| formula | case | theory | remark | reverse barrier [eV] |
|---|---|---|---|---|
| an As dangling bond (backed by one Al, one Ga and one In) near the interface of Al2O3 on As-terminated In0.5Ga0.5As(001) | 1.1 Å into the In0.5Ga0.5As from interface 1, the upper As-terminated (001) face of In0.5Ga0.5As against Al2O3, total charge +1, reaction: As-H → bare As + H in a nearby bond | HISS | one path at one site in one model; the bonds that change differ from those named; may include a change elsewhere in the stack; not checked against measurements | 0.92 |
| near-interface Si dangling bond with three Si back-bonds at Al2O3/Si(001) | 0.9 Å into the Si from interface 1, the upper (001) face of Si against Al2O3, total charge 0, reaction: Si• + H2O → Si-OH + H | RPBE | one path at one site in one model; the bonds that change differ from those named; the released atom ends up bonded, not free; not checked against measurements | 1.59 |